When a Cl atom (in Cl3Hf; bonded to Hf, and to Al of the surface) of reacted HfCl4 (split into Cl3Hf (on Al and O) and Cl (on Al)) on Al2O3 (amorphous, bare surface) (at a coverage of 0.90/nm²) is calculated with PBEsol ΔSCF on r²SCAN+rVV10 geometries (remark: not checked against measurements; one small patch, and a learned potential made the glass; other products may be lower), the core-level Cl 2p3/2 binding-energy shift (relative to Cl bonded to Hf in gaseous HfCl4) is -0.05 eV.
We ran HSE06 ΔSCF on r²SCAN+rVV10 geometries on a Cl atom (bonded to Si of the surface) of reacted Cl2 (split into CH3Cl (with CH3 from the slab, with no bond to the surface) and Cl (on Si)) on a-SiO2 (4.1 Si-CH3/nm²) (at a coverage of 0.69/nm²) (remark: not checked against measurements; one small patch, and a learned potential made the glass; other products may be lower) and found that its core-level Cl 2p3/2 binding-energy shift (relative to Cl bonded to Cl in gaseous Cl2) is -2.48 eV.
We ran PBEsol ΔSCF on r²SCAN+rVV10 geometries on a Cl atom (in Cl3Zr; bonded to Zr; one of 3 alike) of the adsorbed product of the step Si-H* + ZrCl4 → Si-ZrCl3* + HCl on Si(100)-(2×1), with one H on each dimer atom (coverage 0.85 per nm²) (remark: not checked against measurements; the product may have lower forms) and found that its core-level Cl 2p3/2 binding-energy shift (relative to Cl bonded to Zr in gaseous ZrCl4) is -1.86 eV.
When a Cl atom (bonded to 3 Ru of the surface) of reacted ClF3 (split into Cl (on Ru) and 3 × F (on Ru)) on Ru(0001) slab with an ordered (2×2) overlayer of O adatoms in threefold hcp positions (¼ monolayer) (at a coverage of 0.99/nm²) is calculated with RPBE ΔSCF on r²SCAN+rVV10 geometries (remark: not checked against measurements; other products may be lower), the core-level Cl 2p3/2 binding-energy shift (relative to Cl bonded to 3 F in gaseous ClF3, after adding the adsorbate-free surface's work function) is -8.86 eV.
We ran RPBE ΔSCF on r²SCAN+rVV10 geometries on a Cl atom (in Cl4Ta; bonded to Ta) of the adsorbed product of the step TaCl5 → TaCl4* + Cl* on clean Ir(111) surface (at a coverage of 0.98/nm²) (remark: not checked against measurements; the product may have lower forms) and found that its core-level Cl 2p3/2 binding-energy shift (relative to Cl bonded to Ta in gaseous TaCl5, the mean over its unlike such atoms, after adding the adsorbate-free surface's work function) is -1.99 eV.
When a Cl atom (in Cl3Hf; bonded to Hf, and to 2 Mo of the surface) of reacted HfCl4 (split into Cl3Hf (on Mo and O) and Cl (on Mo)) on p(2×1)-O/Mo(110) (0.5 ML, threefold hollow) (at a coverage of 0.89/nm²) is calculated with PBEsol ΔSCF on r²SCAN+rVV10 geometries (remark: not checked against measurements; other products may be lower), the core-level Cl 2p3/2 binding-energy shift (relative to Cl bonded to Hf in gaseous HfCl4, after adding the adsorbate-free surface's work function) is -1.94 eV.
We ran r²SCAN ΔSCF on r²SCAN+rVV10 geometries on a Cl atom (in Al2Cl5; bonded to Al; one of 2 alike) of reacted Al2Cl6 (split into Al2Cl5 (on Cu) and Cl (on Cu)) on clean Cu(111) surface (at a coverage of 1.14/nm²) (remark: not checked against measurements; other products may be lower) and found that its core-level Cl 2p3/2 binding-energy shift (relative to Cl bonded to Al in gaseous Al2Cl6, after adding the adsorbate-free surface's work function) is -2.80 eV, its initial-state part of the Cl 2p3/2 shift (relative to Cl bonded to Al in gaseous Al2Cl6, after adding the adsorbate-free surface's work function) is -0.10 eV and its final-state (screening) part of the Cl 2p3/2 shift (relative to Cl bonded to Al in gaseous Al2Cl6, after adding the adsorbate-free surface's work function) is -2.70 eV.